Computed values

Crystal, Theory, Remark, "Forward barrier Ea,fwd, referenced to the adsorbed reactant [eV]"
SiCl₂F* → SiClF* + Cl* on the Si-terminated (101̄1) surface of hexagonal MoSi₂, RPBE//rev-vdW-DF2, the saddle has no imaginary mode on a rigid slab, 0.13